[r²SCAN] CuPd3Sr3 (C2/m, No. 12): avg. Bader charge (Sr) = 1.31 e, avg. Bader charge (Pd) = -1.20 e, avg. Bader charge (Cu) = -0.32 e
[r²SCAN] Pd2Rh2Ce2LaSi4 (Immm, No. 71): avg. Bader charge (La) = 1.54 e, avg. Bader charge (Ce) = 1.59 e, avg. Bader charge (Rh) = -0.99 e, avg. Bader charge (Pd) = -1.11 e, avg. Bader charge (Si) = -0.13 e
[r2SCAN+U] KPb2CeBr8 (P2/m): avg. Bader charge (K) = 0.85 e, avg. Bader charge (Pb) = 1.25 e, avg. Bader charge (Ce) = 2.01 e, avg. Bader charge (Br) = -0.67 e
[r2SCAN+rVV10] HfBa4P4 (P-43n, No. 218): avg. Bader charge (Ba) = 1.35 e, avg. Bader charge (Hf) = 1.68 e, avg. Bader charge (P) = -1.77 e